Relaxed structures from a DFT study of interstitial Zn at the perfect screw dislocation in Si (Fd-3m)

They can include metastable forms and reference structures, such as a clean host or a free molecule. Learned potentials proposed many of the starting structures, and made any amorphous part.

The defect in the dipole's cell (Si576Zn, charge +2), relaxed in r2SCAN:
577
Lattice="20.3435 -18.8596 1.9249 19.8426 18.8596 -1.9245 0 0 15.3992" pbc="T T T"
Si 28.894 9.822 -0.967
Si 13.295 8.958 -0.657
Si 26.66 9.085 -0.748
Si 24.425 5.98 -0.583
Si 13.285 6.602 -0.611
Si 24.415 13.013 -0.58
Si 17.766 5.878 -0.466
Si 19.982 6.69 -0.47
Si 19.977 9.045 -0.495
Si 15.512 9.77 -0.533
Si 22.198 9.848 -0.548
Si 15.514 12.128 -0.487
Si 22.193 12.207 -0.484
Si 17.73 12.935 -0.428
Si 17.787 3.524 -0.343
Si 17.713 15.291 -0.294
Si 19.92 16.11 -0.284
Si 39.059 0.392 0.021
Si 19.852 18.461 -0.036
Si 5.596 0.444 0.082
Si 28.75 0.546 0.22
Si 13.496 -2.813 0.34
Si 26.539 -2.524 0.447
Si 5.487 2.789 0.363
Si 34.527 3.476 0.39
Si 32.306 2.657 0.505
Si 11.314 -3.701 0.631
Si 7.718 3.508 0.615
Si 11.307 -6.019 0.708
Si 7.716 5.881 0.717
Si 30.024 6.683 0.833
Si 30.026 9.04 0.911
Si 29.133 -8.989 1.004
Si 9.055 -6.68 1.035
Si 29.13 -6.595 1.001
Si 9.946 8.988 1.011
Si 27.772 6.024 1.146
Si 9.937 6.63 1.069
Si 27.759 3.708 1.206
Si 12.176 9.748 1.23
Si 25.549 9.856 1.227
Si 31.369 -5.899 1.267
Si 25.546 12.22 1.296
Si 31.295 -3.534 1.394
Si 6.764 -2.661 1.375
Si 12.204 2.672 1.35
Si 25.526 2.937 1.428
Si 14.414 5.839 1.356
Si 16.634 6.645 1.438
Si 23.321 6.722 1.377
Si 16.632 9.002 1.404
Si 23.32 9.078 1.362
Si 18.851 9.809 1.434
Si 14.4 12.912 1.432
Si 4.547 -3.483 1.501
Si 14.424 3.482 1.487
Si 21.101 5.919 1.461
Si 18.845 12.164 1.489
Si 21.06 12.972 1.466
Si 33.545 -2.793 1.606
Si 10.28 -0.55 1.596
Si 18.908 2.745 1.613
Si 21.115 3.564 1.573
Si 21.032 15.326 1.613
Si 25.393 0.626 1.663
Si 33.464 -0.445 1.84
Si 23.282 -0.326 1.818
Si 16.768 -0.428 1.932
Si 12.4 0.348 1.872
Si 2.198 0.42 1.91
Si 18.97 0.394 1.867
Si 35.696 0.366 1.929
Si 6.674 -0.337 2.029
Si 21.153 -3.535 2.131
Si 23.31 -2.683 2.086
Si 19.159 -16.115 2.186
Si 21.37 -15.299 2.206
Si 16.814 -2.78 2.157
Si 21.351 -12.943 2.335
Si 19.078 -6.7 2.325
Si 21.291 -5.884 2.332
Si 14.607 -3.588 2.272
Si 35.656 2.711 2.269
Si 4.361 3.573 2.289
Si 16.882 -12.217 2.371
Si 23.57 -12.14 2.416
Si 16.872 -9.859 2.418
Si 23.574 -9.779 2.445
Si 19.093 -9.055 2.377
Si 14.629 -5.941 2.408
Si 14.659 -13.021 2.46
Si 25.819 -6.612 2.54
Si 10.151 -2.773 2.501
Si 31.166 3.489 2.545
Si 12.417 -9.085 2.614
Si 25.798 -8.977 2.598
Si 12.415 -6.738 2.62
Si 28.834 0.557 2.735
Si 8.813 2.867 2.661
Si 31.158 5.854 2.684
Si 26.623 -2.513 2.884
Si 8.709 0.561 2.932
Si 28.897 9.834 2.891
Si 7.935 -5.863 3.029
Si 28.066 -5.931 3.005
Si 28.919 2.864 3.038
Si 11.067 5.836 3.066
Si 26.668 6.726 3.134
Si 26.666 9.083 3.132
Si 32.533 -6.76 3.171
Si 7.945 -3.495 3.151
Si 11.063 3.472 3.188
Si 13.29 6.624 3.246
Si 13.291 8.984 3.2
Si 24.438 5.966 3.306
Si 15.513 9.777 3.319
Si 22.192 9.846 3.304
Si 24.41 13.003 3.261
Si 26.697 -0.211 3.411
Si 24.442 3.613 3.401
Si 17.756 5.874 3.383
Si 19.974 6.683 3.382
Si 19.972 9.04 3.356
Si 15.513 12.134 3.366
Si 22.189 12.203 3.365
Si 17.727 12.944 3.425
Si 34.74 -3.591 3.485
Si 30.424 -2.8 3.491
Si 3.396 -2.714 3.483
Si 15.56 2.699 3.466
Si 22.235 2.794 3.517
Si 17.774 3.517 3.505
Si 36.946 -2.778 3.57
Si 17.705 15.3 3.564
Si 19.913 16.113 3.573
Si 3.24 -0.374 3.825
Si 20.086 -0.39 3.818
Si 36.879 -0.424 3.799
Si 15.595 0.357 3.811
Si 22.269 0.444 3.76
Si 39.085 0.391 3.843
Si 19.834 18.464 3.839
Si 28.323 -3.725 3.894
Si 24.62 -3.468 3.933
Si 13.372 -0.46 3.919
Si 5.404 0.438 3.9
Si 32.498 0.365 3.889
Si 22.495 -16.09 4.105
Si 18.032 -15.339 4.142
Si 17.924 -3.567 4.103
Si 20.124 -2.742 4.062
Si 17.966 -5.921 4.244
Si 13.483 -2.803 4.194
Si 30.377 -0.533 4.184
Si 5.472 2.795 4.215
Si 18.01 -12.98 4.276
Si 24.688 -12.934 4.341
Si 20.232 -12.172 4.268
Si 20.226 -9.811 4.303
Si 22.451 -9.003 4.349
Si 15.75 -6.724 4.321
Si 22.441 -6.636 4.287
Si 34.526 3.495 4.254
Si 13.544 -12.237 4.43
Si 15.758 -9.08 4.359
Si 24.67 -5.822 4.386
Si 11.253 -3.525 4.448
Si 32.304 2.691 4.391
Si 26.912 -12.163 4.522
Si 13.54 -9.884 4.494
Si 26.927 -9.811 4.541
Si 11.265 -5.899 4.546
Si 7.657 3.678 4.504
Si 7.675 5.995 4.588
Si 30.027 6.652 4.675
Si 30.021 9.017 4.755
Si 29.189 -9.182 4.858
Si 29.231 -6.866 4.859
Si 9.05 -6.663 4.896
Si 9.939 6.611 4.944
Si 9.968 8.952 4.912
Si 27.81 5.884 5.007
Si 31.455 -6.06 5.11
Si 27.836 3.504 5.085
Si 12.186 9.742 5.121
Si 25.533 9.878 5.077
Si 6.769 -2.693 5.195
Si 12.21 2.645 5.231
Si 14.411 5.828 5.207
Si 23.311 6.723 5.235
Si 23.313 9.08 5.215
Si 25.531 12.231 5.15
Si 31.622 -3.739 5.251
Si 4.55 -3.499 5.339
Si 25.607 2.781 5.285
Si 14.428 3.466 5.342
Si 21.095 5.917 5.313
Si 16.631 6.641 5.291
Si 16.631 9 5.256
Si 18.851 9.81 5.284
Si 18.848 12.168 5.339
Si 14.414 12.903 5.303
Si 21.066 12.978 5.316
Si 21.111 3.561 5.427
Si 33.741 -2.806 5.472
Zn 26.38 -2.27 5.511
Si 25.703 0.39 5.534
Si 8.685 0.531 5.452
Si 18.9 2.746 5.46
Si 21.041 15.335 5.462
Si 6.567 -0.371 5.734
Si 16.769 -0.431 5.734
Si 23.453 -0.363 5.672
Si 33.682 -0.442 5.718
Si 18.956 0.394 5.694
Si 2.197 0.419 5.81
Si 35.843 0.374 5.785
Si 12.291 0.32 5.866
Si 19.167 -16.118 6.029
Si 21.314 -3.537 5.977
Si 16.811 -2.781 6.005
Si 23.563 -2.708 5.961
Si 21.378 -15.31 6.051
Si 14.604 -3.593 6.121
Si 35.684 2.713 6.112
Si 4.357 3.576 6.145
Si 21.355 -12.953 6.182
Si 16.887 -12.206 6.224
Si 19.103 -9.047 6.228
Si 19.089 -6.691 6.176
Si 21.311 -5.885 6.188
Si 14.666 -13.008 6.321
Si 23.575 -12.155 6.261
Si 16.88 -9.85 6.27
Si 23.569 -9.797 6.288
Si 14.628 -5.947 6.25
Si 12.409 -9.088 6.437
Si 25.798 -9.025 6.431
Si 12.406 -6.731 6.423
Si 25.806 -6.66 6.367
Si 28.296 -3.764 6.409
Si 8.82 2.749 6.372
Si 31.135 3.483 6.43
Si 10.155 -2.883 6.493
Si 31.14 5.853 6.545
Si 28.077 -6.071 6.703
Si 30.391 -0.599 6.697
Si 28.892 9.815 6.733
Si 10.259 -0.58 6.775
Si 7.917 -5.859 6.888
Si 11.052 5.817 6.931
Si 26.66 6.721 6.932
Si 7.91 -3.494 7.03
Si 30.412 -2.907 7.047
Si 28.926 2.75 7.044
Si 11.03 3.456 7.024
Si 26.658 9.073 6.951
Si 32.546 -6.766 7.084
Si 24.45 5.91 7.122
Si 13.286 6.593 7.099
Si 13.301 8.946 7.059
Si 24.412 13.015 7.122
Si 24.466 3.539 7.225
Si 17.761 5.882 7.236
Si 19.977 6.691 7.234
Si 19.974 9.048 7.207
Si 15.515 9.766 7.176
Si 22.193 9.855 7.156
Si 15.52 12.123 7.228
Si 22.189 12.213 7.22
Si 3.414 -2.714 7.327
Si 15.573 2.708 7.323
Si 17.733 12.937 7.281
Si 34.787 -3.604 7.393
Si 22.243 2.766 7.351
Si 17.782 3.527 7.359
Si 17.727 15.291 7.433
Si 19.928 16.113 7.431
Si 36.972 -2.778 7.459
Si 20.077 -0.4 7.634
Si 26.706 -0.416 7.61
Si 32.417 0.324 7.593
Si 15.721 0.367 7.648
Si 22.285 0.411 7.569
Si 13.558 -0.451 7.735
Si 3.37 -0.371 7.685
Si 36.883 -0.426 7.702
Si 39.069 0.395 7.72
Si 19.854 18.465 7.668
Si 5.594 0.445 7.783
Si 17.963 -3.562 7.93
Si 20.186 -2.748 7.886
Si 22.489 -16.086 7.966
Si 18.049 -15.329 7.988
Si 24.688 -3.52 7.983
Si 13.487 -2.81 8.041
Si 28.801 0.527 7.968
Si 18.019 -12.976 8.124
Si 20.236 -12.173 8.114
Si 22.445 -6.661 8.135
Si 17.967 -5.917 8.091
Si 26.95 -2.763 8.14
Si 5.484 2.79 8.064
Si 34.533 3.476 8.093
Si 24.69 -12.928 8.201
Si 20.228 -9.818 8.152
Si 15.755 -9.079 8.209
Si 22.45 -9.018 8.197
Si 15.746 -6.721 8.171
Si 24.672 -5.871 8.237
Si 32.314 2.653 8.214
Si 13.53 -12.227 8.283
Si 13.526 -9.862 8.342
Si 11.307 -3.703 8.331
Si 7.716 3.509 8.317
Si 26.906 -12.136 8.42
Si 26.916 -9.786 8.418
Si 11.304 -6.021 8.408
Si 7.712 5.883 8.423
Si 30.019 6.67 8.534
Si 30.023 9.03 8.61
Si 29.167 -9.107 8.701
Si 29.193 -6.762 8.691
Si 9.053 -6.686 8.735
Si 27.767 6 8.845
Si 9.931 6.629 8.796
Si 9.94 8.988 8.753
Si 27.76 3.678 8.908
Si 12.173 9.744 8.941
Si 25.548 9.851 8.923
Si 31.396 -5.937 8.959
Si 23.323 9.064 9.05
Si 25.546 12.217 8.993
Si 31.42 -3.563 9.092
Si 6.759 -2.659 9.076
Si 12.2 2.674 9.061
Si 14.412 5.839 9.065
Si 16.632 6.646 9.143
Si 23.327 6.703 9.058
Si 16.632 9.002 9.113
Si 18.849 9.811 9.138
Si 14.392 12.908 9.142
Si 4.542 -3.481 9.203
Si 25.58 2.767 9.157
Si 14.42 3.482 9.191
Si 21.105 5.907 9.153
Si 18.843 12.166 9.197
Si 21.058 12.978 9.17
Si 33.633 -2.806 9.298
Si 10.275 -0.549 9.294
Si 18.91 2.738 9.304
Si 21.122 3.55 9.265
Si 21.035 15.331 9.325
Si 25.5 0.394 9.446
Si 33.491 -0.459 9.541
Si 23.328 -0.387 9.548
Si 16.768 -0.431 9.622
Si 2.199 0.424 9.613
Si 12.395 0.351 9.575
Si 18.974 0.386 9.555
Si 35.712 0.365 9.629
Si 6.672 -0.334 9.73
Si 21.297 -3.543 9.845
Si 16.823 -2.784 9.837
Si 19.163 -16.113 9.886
Si 21.373 -15.299 9.906
Si 23.517 -2.725 9.857
Si 21.35 -12.945 10.035
Si 19.091 -6.698 10.022
Si 21.311 -5.894 10.032
Si 14.612 -3.589 9.959
Si 35.662 2.709 9.971
Si 4.362 3.581 9.991
Si 16.886 -12.216 10.071
Si 23.568 -12.144 10.114
Si 16.877 -9.858 10.117
Si 23.569 -9.787 10.143
Si 19.1 -9.054 10.075
Si 14.629 -5.944 10.106
Si 14.662 -13.021 10.161
Si 25.799 -6.631 10.227
Si 10.144 -2.773 10.198
Si 12.415 -9.09 10.313
Si 25.789 -8.985 10.293
Si 12.414 -6.741 10.319
Si 28.092 -3.541 10.344
Si 31.159 3.483 10.251
Si 8.811 2.87 10.364
Si 31.154 5.85 10.386
Si 28.039 -5.896 10.504
Si 28.799 0.553 10.494
Si 8.707 0.564 10.632
Si 28.894 9.831 10.588
Si 7.934 -5.865 10.726
Si 7.941 -3.496 10.849
Si 28.908 2.864 10.755
Si 11.06 5.847 10.785
Si 26.664 6.72 10.827
Si 26.664 9.077 10.826
Si 32.526 -6.765 10.884
Si 11.058 3.479 10.901
Si 13.284 8.99 10.911
Si 30.273 -2.799 11.006
Si 24.44 5.938 10.978
Si 13.287 6.629 10.954
Si 15.508 9.78 11.027
Si 22.195 9.845 10.991
Si 24.412 13.003 10.959
Si 24.447 3.584 11.067
Si 17.759 5.87 11.079
Si 19.977 6.68 11.073
Si 19.976 9.037 11.051
Si 15.502 12.137 11.076
Si 22.192 12.201 11.059
Si 17.719 12.946 11.132
Si 34.724 -3.595 11.221
Si 3.398 -2.711 11.19
Si 15.56 2.696 11.161
Si 22.236 2.778 11.206
Si 17.774 3.513 11.197
Si 36.933 -2.781 11.292
Si 26.754 -0.351 11.348
Si 17.691 15.302 11.28
Si 19.904 16.114 11.284
Si 3.241 -0.371 11.528
Si 20.08 -0.398 11.503
Si 36.878 -0.427 11.506
Si 15.591 0.353 11.502
Si 22.264 0.428 11.45
Si 39.084 0.39 11.547
Si 19.832 18.465 11.544
Si 13.369 -0.463 11.614
Si 5.405 0.443 11.603
Si 32.5 0.355 11.577
Si 20.128 -2.752 11.718
Si 22.497 -16.086 11.807
Si 18.036 -15.339 11.843
Si 17.926 -3.572 11.773
Si 30.38 -0.557 11.842
Si 17.97 -5.924 11.938
Si 24.635 -3.488 11.869
Si 13.48 -2.806 11.881
Si 5.473 2.802 11.917
Si 18.01 -12.983 11.977
Si 24.689 -12.925 12.043
Si 20.23 -12.176 11.968
Si 20.223 -9.818 12.005
Si 15.753 -6.726 12.018
Si 22.439 -6.655 11.989
Si 34.522 3.49 11.953
Si 13.542 -12.24 12.13
Si 15.758 -9.083 12.057
Si 22.445 -9.014 12.051
Si 24.66 -5.847 12.096
Si 11.249 -3.526 12.141
Si 26.847 -2.658 12.079
Si 32.3 2.683 12.088
Si 26.911 -12.145 12.224
Si 13.539 -9.887 12.193
Si 26.913 -9.79 12.243
Si 11.263 -5.9 12.243
Si 7.659 3.689 12.205
Si 7.673 6.009 12.286
Si 30.023 6.659 12.374
Si 29.139 -9.041 12.536
Si 29.146 -6.677 12.516
Si 30.021 9.021 12.453
Si 9.049 -6.665 12.593
Si 9.918 6.681 12.637
Si 9.923 9.051 12.597
Si 27.805 5.898 12.706
Si 31.404 -6.027 12.791
Si 27.806 3.525 12.788
Si 12.162 9.776 12.815
Si 25.535 9.878 12.771
Si 25.534 12.231 12.847
Si 31.396 -3.711 12.902
Si 6.774 -2.692 12.895
Si 12.215 2.639 12.929
Si 14.415 5.826 12.905
Si 23.308 6.732 12.904
Si 23.313 9.083 12.899
Si 4.556 -3.499 13.04
Si 25.558 2.836 12.998
Si 14.433 3.463 13.041
Si 21.095 5.919 13.003
Si 16.636 6.638 12.988
Si 16.635 8.997 12.954
Si 18.855 9.807 12.98
Si 18.85 12.165 13.035
Si 14.38 12.919 13
Si 21.069 12.973 13.013
Si 33.584 -2.811 13.143
Si 18.895 2.745 13.149
Si 21.103 3.565 13.108
Si 8.687 0.533 13.151
Si 25.624 0.504 13.234
Si 21.048 15.331 13.159
Si 6.57 -0.369 13.433
Si 16.759 -0.433 13.424
Si 23.416 -0.351 13.377
Si 33.658 -0.449 13.42
Si 18.942 0.393 13.376
Si 2.196 0.422 13.512
Si 35.825 0.364 13.486
Si 12.295 0.316 13.567
Si 19.168 -16.119 13.731
Si 21.209 -3.535 13.677
Si 16.798 -2.784 13.677
Si 23.392 -2.701 13.662
Si 21.379 -15.308 13.752
Si 14.595 -3.596 13.806
Si 35.676 2.706 13.811
Si 4.359 3.582 13.847
Si 21.355 -12.951 13.884
Si 16.884 -12.21 13.924
Si 19.098 -9.051 13.928
Si 19.087 -6.695 13.878
Si 14.627 -5.949 13.946
Si 21.304 -5.885 13.885
Si 14.662 -13.012 14.021
Si 23.574 -12.148 13.965
Si 16.877 -9.853 13.97
Si 23.566 -9.791 13.995
Si 12.408 -9.087 14.135
Si 25.792 -9.008 14.142
Si 12.405 -6.73 14.12
Si 25.784 -6.644 14.074
Si 8.822 2.753 14.067
Si 31.126 3.489 14.123
Si 27.961 -3.47 14.243
Si 10.16 -2.883 14.192
Si 31.137 5.859 14.241
Si 27.991 -5.839 14.371
Si 30.355 -0.575 14.36
Si 10.262 -0.579 14.475
Si 7.919 -5.859 14.585
Si 11.05 5.831 14.602
Si 26.656 6.738 14.633
Si 7.915 -3.494 14.728
Si 30.216 -2.867 14.737
Si 28.909 2.775 14.734
Si 11.032 3.466 14.709
Si 32.503 -6.73 14.773
Si 24.413 3.642 14.9
Si 3.419 -2.715 15.025
Si 15.578 2.705 15.022
Si 22.217 2.798 15.046
Si 34.684 -3.587 15.072
Si 36.904 -2.778 15.151
Si 22.234 0.446 15.246
Si 20.039 -0.387 15.329
Si 26.577 -0.24 15.27
Si 32.385 0.329 15.284
Si 15.727 0.363 15.348
Si 13.564 -0.455 15.434
Si 3.373 -0.372 15.384
Si 36.869 -0.427 15.403
Si 17.894 -3.564 15.626
Si 24.444 -3.499 15.631
Si 20.085 -2.74 15.564
Si 22.491 -16.084 15.667
Si 18.043 -15.334 15.687
Si 18.014 -12.98 15.824
Si 20.232 -12.175 15.815
Si 22.435 -6.657 15.844
Si 17.957 -5.919 15.788
Si 24.693 -12.92 15.903
Si 20.222 -9.819 15.854
Si 15.75 -9.081 15.908
Si 22.443 -9.014 15.902
Si 15.74 -6.724 15.87
Si 24.654 -5.842 15.944
Si 13.528 -12.226 15.982
Si 13.523 -9.862 16.041
Si 26.909 -12.123 16.122
Si 26.916 -9.769 16.117
